According to r2SCAN+rVV10, a surface Zn atom (bonded to 3 O, and to O of the adsorbate; 1.2 Å below the adsorbate-free surface's top heavy atom) beside the adsorbed product of the step O-SnCl3* + H2O → O-SnCl2(OH)* + HCl (earlier: SnCl4 binds at O-H and loses Cl as HCl) on hydroxylated (0001) surface of wurtzite ZnO with 5.6 bridging OH groups per nm² (θ = 0.92 nm⁻²) (remark: the slab has an unscreened polarization field; the product may have lower forms) has a min. Zn-O bond distance of 1.97 angstrom, a longest Zn–O bond of 2.01 angstrom and a surface–adsorbate Zn–O bond length of 2.01 angstrom.